Computed values

a-Ge$_{0.09}$Sb$_{0.17}$Te$_{0.1}$Se$_{0.64}$
functional: r2SCAN with HSE06's shift
remark: a learned potential made the glass; this method failed a lab check: Tauc gap, between like materials
calculated Tauc gap: 1.29 eV

a-Ge$_{0.19}$Te$_{0.44}$Se$_{0.37}$
functional: r2SCAN with HSE06's shift
remark: a learned potential made the glass; this method failed a lab check: Tauc gap, between like materials
calculated Tauc gap: 1.00 eV

a-Y$_{0.36}$Zr$_{0.35}$La$_{0.29}$O$_{1.68}$
functional: DFT (r2SCAN)
remark: a learned potential made the glass
static dielectric constant: 22.0

a-Si$_{0.89}$Ge$_{0.11}$O$_2$
functional: r2SCAN with HSE06's shift
remark: a learned potential made the glass
calculated Tauc gap: 5.88 eV
refractive index at 633 nm: 1.490

a-Sb$_{0.43}$Se$_{0.57}$
functional: r2SCAN with HSE06's shift
remark: a learned potential made the glass; this method failed a lab check: Tauc gap, between like materials
calculated Tauc gap: 1.16 eV

a-Ga$_{0.06}$Ge$_{0.5}$Te$_{0.44}$
functional: r2SCAN with HSE06's shift
remark: a learned potential made the glass
refractive index at 1550 nm: 4.656

a-Hf$_{0.73}$Ti$_{0.15}$Zr$_{0.12}$O$_2$
functional: r2SCAN+rVV10
remark: a learned potential made the glass
density: 8.260 g/cm³
Young's modulus: 143 GPa
mean coordination of the cations: 6.36
mean bond length: 2.090 Å
formation energy: -3.66 eV/atom

amorphous lanthanum hafnium oxynitride (Hf/(La+Hf) = 0.3, N/(N+O) = 0.1)
functional: DFT (r2SCAN)
remark: a learned potential made the glass
static dielectric constant: 25.1

a-Si$_{0.56}$P$_{0.3}$B$_{0.14}$O$_{2.08}$
functional: r2SCAN with HSE06's shift
remark: a learned potential made the glass
calculated Tauc gap: 7.57 eV
refractive index at 633 nm: 1.498

amorphous Ge30Sn11Se30Te29
functional: r2SCAN with HSE06's shift
remark: a learned potential made the glass; this method failed a lab check: Tauc gap, between like materials
calculated Tauc gap: 0.566 eV

a-Ta$_{0.88}$Si$_{0.12}$O$_{2.44}$
functional: r2SCAN with HSE06's shift
remark: a learned potential made the glass
calculated Tauc gap: 4.74 eV
refractive index at 633 nm: 2.039

a-As$_{0.06}$Sb$_{0.17}$Te$_{0.2}$Se$_{0.57}$
functional: r2SCAN+rVV10
remark: a learned potential made the glass
density: 5.100 g/cm³
Young's modulus: 18.0 GPa
mean bond length: 2.600 Å
formation energy: -0.0356 eV/atom

a-Ge$_{0.07}$As$_{0.16}$Se$_{0.77}$
functional: r2SCAN with HSE06's shift
remark: a learned potential made the glass; this method failed a lab check: Tauc gap, between like materials
calculated Tauc gap: 1.53 eV

amorphous 86.4ZnO–6.8Al2O3–6.8In2O3 (mol%)
functional: r2SCAN with HSE06's shift
remark: a learned potential made the glass
refractive index at 633 nm: 2.006

a-In$_{0.5}$Ga$_{0.3}$Ge$_{0.2}$O$_{1.6}$
functional: r2SCAN+rVV10
remark: a learned potential made the glass
density: 5.965 g/cm³
Young's modulus: 101 GPa
mean coordination of the cations: 5.16
mean bond length: 2.022 Å
formation energy: -1.84 eV/atom

a-Si$_{0.58}$La$_{0.36}$Zn$_{0.06}$O$_{1.76}$
functional: DFT (r2SCAN)
remark: a learned potential made the glass
static dielectric constant: 11.4

a-Zn$_{0.69}$W$_{0.17}$Ga$_{0.14}$O$_{1.41}$
functional: r2SCAN with HSE06's shift
remark: a learned potential made the glass
refractive index at 633 nm: 1.976

a-Ge$_{0.22}$As$_{0.31}$Te$_{0.47}$
functional: DFT (r2SCAN)
remark: a learned potential made the glass
static dielectric constant: 23.0

amorphous Fe$_{0.5}$Ni$_{0.18}$Ta$_{0.07}$B$_{0.25}$ alloy
functional: DFT (r2SCAN)
remark: a learned potential made the glass
density: 8.600 g/cm³
mean coordination: 12.1
mean bond length: 2.457 Å
formation energy: -0.0393 eV/atom

a-Si$_{0.51}$Sr$_{0.23}$Al$_{0.21}$B$_{0.05}$O$_{1.64}$
functional: r2SCAN+rVV10
remark: a learned potential made the glass
mean bond length: 1.982 Å
formation energy: -3.11 eV/atom

a-Ge$_{0.14}$Te$_{0.14}$Se$_{0.58}$S$_{0.14}$
functional: r2SCAN with HSE06's shift
remark: a learned potential made the glass
refractive index at 1550 nm: 2.669

a-Ga$_{0.17}$As$_{0.24}$Se$_{0.59}$
functional: r2SCAN with HSE06's shift
remark: a learned potential made the glass; this method failed a lab check: Tauc gap, between like materials
calculated Tauc gap: 1.59 eV

a-Ge$_{0.37}$Si$_{0.24}$Se$_{0.39}$
functional: r2SCAN with HSE06's shift
remark: a learned potential made the glass
refractive index at 1550 nm: 3.679

a-Ge$_{0.09}$As$_{0.05}$Sb$_{0.05}$Se$_{0.81}$
functional: r2SCAN with HSE06's shift
remark: a learned potential made the glass
refractive index at 1550 nm: 2.669

a-Ta$_{0.72}$Al$_{0.2}$Ti$_{0.08}$O$_{2.26}$
functional: r2SCAN+rVV10
remark: a learned potential made the glass
density: 6.619 g/cm³
Young's modulus: 91.7 GPa
mean coordination of the cations: 5.27
mean bond length: 1.921 Å
formation energy: -3.06 eV/atom

a-Ge$_{0.27}$Se$_{0.33}$S$_{0.4}$
functional: r2SCAN with HSE06's shift
remark: a learned potential made the glass; this method failed a lab check: Tauc gap, between like materials
calculated Tauc gap: 2.00 eV

a-Hf$_{0.6}$Si$_{0.21}$Ti$_{0.1}$Ba$_{0.09}$O$_{1.91}$
functional: r2SCAN with HSE06's shift
remark: a learned potential made the glass
calculated Tauc gap: 4.35 eV
refractive index at 633 nm: 1.935

amorphous Sb21As15Se64
functional: DFT (r2SCAN)
remark: a learned potential made the glass
static dielectric constant: 16.5

a-In$_{0.83}$Sn$_{0.12}$Si$_{0.05}$O$_{1.58}$
functional: DFT (r2SCAN)
remark: a learned potential made the glass
static dielectric constant: 17.0

amorphous hafnium yttrium oxynitride (Y/(Hf+Y) = 0.45, N/(N+O) = 0.32)
functional: DFT (r2SCAN)
remark: a learned potential made the glass
static dielectric constant: 19.5

amorphous silicon aluminum oxynitride (Al/(Si+Al) = 0.23, N/(N+O) = 0.51)
functional: r2SCAN+rVV10
remark: a learned potential made the glass
density: 2.898 g/cm³
Young's modulus: 169 GPa
mean coordination of the cations: 4.06
mean bond length: 1.733 Å
formation energy: -1.95 eV/atom

a-Hf$_{0.42}$Al$_{0.29}$Zr$_{0.2}$La$_{0.09}$O$_{1.81}$
functional: r2SCAN+rVV10
remark: a learned potential made the glass
density: 6.842 g/cm³
Young's modulus: 140 GPa
mean coordination of the cations: 5.97
mean bond length: 2.091 Å
formation energy: -3.59 eV/atom